Calculated properties

crystal & functional & remark & result \\
\hline
amorphous germanium-arsenic-selenium (15 at.% Ge, 35 at.% As and 50 at.% Se) & r2SCAN+rVV10 & a learned potential made the glass; this method failed its lab check; its conductivities tend to be low & Allen-Feldman thermal conductivity at 100 K 0.137 W/(m K); Allen-Feldman thermal conductivity at 150 K 0.146 W/(m K); Allen-Feldman thermal conductivity at 200 K 0.150 W/(m K); Allen-Feldman thermal conductivity at 250 K 0.152 W/(m K); Allen-Feldman thermal conductivity at 400 K 0.154 W/(m K); Allen-Feldman thermal conductivity at 500 K 0.155 W/(m K) \\
amorphous Hf-La-Ta-O (cation ratio Hf:La:Ta = 62:30:8) & r2SCAN+rVV10 & a learned potential made the glass; this method failed its lab check; its conductivities tend to be low & Allen-Feldman thermal conductivity at 600 K 0.884 W/(m K) \\
amorphous silicon (density 2.285 g/cm³) & r2SCAN+rVV10 & a learned potential made the glass; this method failed its lab check; its conductivities tend to be low & Allen-Feldman thermal conductivity at 100 K 0.504 W/(m K); Allen-Feldman thermal conductivity at 150 K 0.662 W/(m K); Allen-Feldman thermal conductivity at 200 K 0.750 W/(m K); Allen-Feldman thermal conductivity at 250 K 0.801 W/(m K); Allen-Feldman thermal conductivity at 400 K 0.867 W/(m K); Allen-Feldman thermal conductivity at 500 K 0.884 W/(m K) \\
amorphous Hf₂₇.₉Sr₁₀.₉O₅₀.₂N₁₁ & r2SCAN+rVV10 & a learned potential made the glass; this method failed its lab check; its conductivities tend to be low & Allen-Feldman thermal conductivity at 100 K 0.395 W/(m K); Allen-Feldman thermal conductivity at 150 K 0.516 W/(m K); Allen-Feldman thermal conductivity at 200 K 0.604 W/(m K); Allen-Feldman thermal conductivity at 250 K 0.667 W/(m K); Allen-Feldman thermal conductivity at 400 K 0.767 W/(m K); Allen-Feldman thermal conductivity at 500 K 0.797 W/(m K) \\
amorphous Ti-Hf-Zr-Nb-O (cation ratio Ti:Hf:Zr:Nb = 39:31:19:11) & r2SCAN+rVV10 & a learned potential made the glass; this method failed its lab check; its conductivities tend to be low & Allen-Feldman thermal conductivity at 100 K 0.420 W/(m K); Allen-Feldman thermal conductivity at 150 K 0.606 W/(m K); Allen-Feldman thermal conductivity at 200 K 0.747 W/(m K); Allen-Feldman thermal conductivity at 250 K 0.851 W/(m K); Allen-Feldman thermal conductivity at 400 K 1.02 W/(m K); Allen-Feldman thermal conductivity at 500 K 1.07 W/(m K) \\
amorphous Sn68In21Al11 oxide & r2SCAN+rVV10 & a learned potential made the glass; this method failed its lab check; its conductivities tend to be low & Allen-Feldman thermal conductivity at 600 K 0.912 W/(m K) \\
amorphous phosphorus-tellurium-selenium (5 at.% P, 49 at.% Te and 46 at.% Se) & r2SCAN+rVV10 & a learned potential made the glass; this method failed its lab check; its conductivities tend to be low & Allen-Feldman thermal conductivity at 100 K 0.127 W/(m K); Allen-Feldman thermal conductivity at 150 K 0.132 W/(m K); Allen-Feldman thermal conductivity at 200 K 0.133 W/(m K); Allen-Feldman thermal conductivity at 250 K 0.134 W/(m K); Allen-Feldman thermal conductivity at 400 K 0.135 W/(m K); Allen-Feldman thermal conductivity at 500 K 0.135 W/(m K) \\
amorphous Hf-Ta-Si-O (cation ratio Hf:Ta:Si = 62:22:16) & r2SCAN+rVV10 & a learned potential made the glass; this method failed its lab check; its conductivities tend to be low & Allen-Feldman thermal conductivity at 600 K 0.874 W/(m K) \\
amorphous Si₃₂.₁Al₈.₅O₂₃.₇N₃₅.₆ & r2SCAN+rVV10 & a learned potential made the glass; this method failed its lab check; its conductivities tend to be low & Allen-Feldman thermal conductivity at 600 K 1.60 W/(m K) \\
amorphous arsenic-antimony-tellurium-selenium (24 at.% As, 24 at.% Sb, 29 at.% Te and 23 at.% Se) & r2SCAN+rVV10 & a learned potential made the glass; this method failed its lab check; its conductivities tend to be low & Allen-Feldman thermal conductivity at 100 K 0.137 W/(m K); Allen-Feldman thermal conductivity at 150 K 0.143 W/(m K); Allen-Feldman thermal conductivity at 200 K 0.146 W/(m K); Allen-Feldman thermal conductivity at 250 K 0.147 W/(m K); Allen-Feldman thermal conductivity at 400 K 0.148 W/(m K); Allen-Feldman thermal conductivity at 500 K 0.149 W/(m K) \\
amorphous germanium-antimony-selenium (20 at.% Ge, 22 at.% Sb and 58 at.% Se) & r2SCAN+rVV10 & a learned potential made the glass; this method failed its lab check; its conductivities tend to be low & Allen-Feldman thermal conductivity at 600 K 0.161 W/(m K) \\
amorphous silver-silicon-sulfur (8 at.% Ag, 29 at.% Si and 63 at.% S) & r2SCAN+rVV10 & a learned potential made the glass; this method failed its lab check; its conductivities tend to be low & Allen-Feldman thermal conductivity at 100 K 0.215 W/(m K); Allen-Feldman thermal conductivity at 150 K 0.254 W/(m K); Allen-Feldman thermal conductivity at 200 K 0.277 W/(m K); Allen-Feldman thermal conductivity at 250 K 0.292 W/(m K); Allen-Feldman thermal conductivity at 400 K 0.312 W/(m K); Allen-Feldman thermal conductivity at 500 K 0.318 W/(m K) \\
amorphous tin-selenium (6 at.% Sn and 94 at.% Se) & r2SCAN+rVV10 & a learned potential made the glass; this method failed its lab check; its conductivities tend to be low & Allen-Feldman thermal conductivity at 600 K 0.129 W/(m K) \\
amorphous Bi-doped Ta₂O₅ (17 cation % Bi) & r2SCAN+rVV10 & a learned potential made the glass; this method failed its lab check; its conductivities tend to be low & Allen-Feldman thermal conductivity at 600 K 0.746 W/(m K) \\
amorphous germanium-arsenic-tellurium (24 at.% Ge, 30 at.% As and 46 at.% Te) & r2SCAN+rVV10 & a learned potential made the glass; this method failed its lab check; its conductivities tend to be low & Allen-Feldman thermal conductivity at 100 K 0.123 W/(m K); Allen-Feldman thermal conductivity at 150 K 0.128 W/(m K); Allen-Feldman thermal conductivity at 200 K 0.130 W/(m K); Allen-Feldman thermal conductivity at 250 K 0.131 W/(m K); Allen-Feldman thermal conductivity at 400 K 0.133 W/(m K); Allen-Feldman thermal conductivity at 500 K 0.133 W/(m K) \\
amorphous Ti88Sr12 oxide & r2SCAN+rVV10 & a learned potential made the glass; this method failed its lab check; its conductivities tend to be low & Allen-Feldman thermal conductivity at 100 K 0.503 W/(m K); Allen-Feldman thermal conductivity at 150 K 0.734 W/(m K); Allen-Feldman thermal conductivity at 200 K 0.903 W/(m K); Allen-Feldman thermal conductivity at 250 K 1.02 W/(m K); Allen-Feldman thermal conductivity at 400 K 1.22 W/(m K); Allen-Feldman thermal conductivity at 500 K 1.28 W/(m K) \\
amorphous Ge29Sn12Si9Te50 & r2SCAN+rVV10 & a learned potential made the glass; this method failed its lab check; its conductivities tend to be low & Allen-Feldman thermal conductivity at 600 K 0.155 W/(m K) \\
amorphous Zr-Si-Hf-La-O (cation ratio Zr:Si:Hf:La = 48:26:17:9) & r2SCAN+rVV10 & a learned potential made the glass; this method failed its lab check; its conductivities tend to be low & Allen-Feldman thermal conductivity at 600 K 0.946 W/(m K) \\
amorphous Al60La24Ca16 oxide & r2SCAN+rVV10 & a learned potential made the glass; this method failed its lab check; its conductivities tend to be low & Allen-Feldman thermal conductivity at 100 K 0.425 W/(m K); Allen-Feldman thermal conductivity at 150 K 0.605 W/(m K); Allen-Feldman thermal conductivity at 200 K 0.732 W/(m K); Allen-Feldman thermal conductivity at 250 K 0.821 W/(m K); Allen-Feldman thermal conductivity at 400 K 0.966 W/(m K); Allen-Feldman thermal conductivity at 500 K 1.01 W/(m K) \\
amorphous Ti-Ta-Lu-O (cation ratio Ti:Ta:Lu = 56:37:7) & r2SCAN+rVV10 & a learned potential made the glass; this method failed its lab check; its conductivities tend to be low & Allen-Feldman thermal conductivity at 600 K 0.999 W/(m K) \\
amorphous ZTO (Sn:Zn = 59:41) & r2SCAN+rVV10 & a learned potential made the glass; this method failed its lab check; its conductivities tend to be low & Allen-Feldman thermal conductivity at 600 K 0.931 W/(m K) \\
amorphous Al60Sr40 oxide & r2SCAN+rVV10 & a learned potential made the glass; this method failed its lab check; its conductivities tend to be low & Allen-Feldman thermal conductivity at 600 K 0.933 W/(m K) \\
amorphous Hf60W40 oxide & r2SCAN+rVV10 & a learned potential made the glass; the cells have voids; this method failed its lab check; its conductivities tend to be low & Allen-Feldman thermal conductivity at 600 K 0.663 W/(m K) \\
amorphous Zr58Hf42 oxide & r2SCAN+rVV10 & a learned potential made the glass; this method failed its lab check; its conductivities tend to be low & Allen-Feldman thermal conductivity at 600 K 1.10 W/(m K) \\